Computed values

Calculations on the (112̄0) surface of B₂NP (space group P3m1) (7.2 Å thick film) with GGA-PBEsol yield a surface energy γ of 0.18 J/m².
With r²SCAN, we obtain for the (112̄0) surface of GaAl₃As₃Bi (space group R3m) (6.2 Å thick film) a surface energy γ of 0.67 J/m².
Calculations on the (110) surface of alpha-tungsten monoboride (space group I4₁/amd) (6.7 Å thick film) with GGA-PBE yield a surface energy γ of 2.28 J/m².
Calculations on the (001) surface of α-cristobalite silicon(IV) oxide (space group P4₃2₁2) (5.2 Å thick film) with r²SCAN (remark: doubtful: it includes the strain energy of another functional's geometry) yield a surface energy γ of 2.28 J/m². In experiments on SiO2 (amorphous), the mean surface energy is 0.259 J/m² (296 K, surface in air, HF solution calorimetry).
Calculations on the (110) surface of HfW2CrN2 (space group P4mm) (8.6 Å film) with PET-OMat-S (machine-learned potential) yield a surface energy γ of 1.68 J/m².
With GGA-PBE, we obtain for the (110) surface of NaAlAsI (space group Fmmm) (14.7 Å thick film) a surface energy γ of 0.22 J/m².
Calculations on the (11-20) surface of SrLa (space group P-6m2) (15.4 Å film) with GGA-PBEsol yield a surface energy γ of 0.57 J/m².
With GGA-PBE, we obtain for the (101̄0) surface of C14 Laves phase Be₂Cr (7.3 Å thick film) (remark: doubtful) a surface energy γ of 3.37 J/m².
Calculations on the (0001) surface of beta-trigermanium tetranitride (space group P6₃/m) (7.7 Å thick film) with GGA-PBE (remark: doubtful: it includes the strain energy of another functional's geometry) yield a surface energy γ of 1.98 J/m².
Calculations on the (001) surface of CoNi (space group Pmmn) (8.5 Å thick film) with MACE-MPA-0 (machine-learned potential) yield a surface energy γ of 3.20 J/m².
With MACE-MPA-0 (machine-learned potential), we obtain for the (001) surface of zirconium titanate (ZrTiO₄) (space group C2/m) (7.2 Å thick film) a surface energy γ of 1.34 J/m².
With PET-OMAD-S (machine-learned potential), we obtain for the (100) surface of TaVO₅ (space group Pmn2₁) (7.5 Å thick film) a surface energy γ of 0.44 J/m².
With SevenNet-l3i5 (machine-learned potential), we obtain for the (010) surface of Ge2Sb2Te5 (space group Cm) (9.0 Å film) a surface energy γ of 0.13 J/m².
With DFT-LDA, we obtain for the (010) surface of CoNiAlAs (space group Pmc2₁) (17.1 Å thick film) a surface energy γ of 2.41 J/m².
Calculations on the (100) surface of RuSeTe (space group Pmn2₁) (3.9 Å thick film) with GGA-PBE yield a surface energy γ of 0.80 J/m².
Calculations on the (110) surface of zinc-blende TlBi (9.7 Å thick film) with rVV10 (remark: doubtful: it includes the strain energy of another functional's geometry) yield a surface energy γ of 0.30 J/m².